| formula | symmetry | method | remark | E_mix (ref. BaSrPdAg and BaCaPdAg, both Amm2) [meV/atom] |
|---|---|---|---|---|
| Ba3Sr2CaPd3Ag3 | C2 | DFT-LDA | doubtful: it includes the strain energy of another functional's geometry | 1.285 |